DFT results

## amorphous InGaZnO4 (cooled at 270 K/ps), Ga atom (neighbours O at 1.83, 1.86 and 1.86 Å; H at 1.63 Å; nearest metal Zn at 2.90 Å; 1.63 Å from the defect) at an O vacancy holding one H (charge +1; as H on metal; the missing O was bonded to 2 In, 1 Ga and 1 Zn; nearest metals Ga at 1.8 Å, In at 2.2 Å, In at 2.3 Å, Zn at 2.4 Å and In at 3.6 Å)
r²SCAN ΔSCF results
remark: not checked against measurements; a learned potential made the glass; without the cell's charged background, about 0.2 eV higher per unit of positive charge
Ga 2p core-level binding energy shift relative to the Ga average in the defect-free film: 0.10 eV

## beta-gallium oxide, hydrogen–hydrogen defect pair (H_i–H_i), charge 0, atom: Ga with 6 O at 1.93 to 2.05 Å, 2.4 Å from the defect
PBEsol ΔSCF on r²SCAN geometries results
remark: such values missed their lab check, which had only other elements
ΔE_B(Ga 2p) relative to the same site in the perfect lattice: 0.07 eV
Ga 2p core-level binding energy shift relative to the average over Ga sites in the perfect crystal: 0.00 eV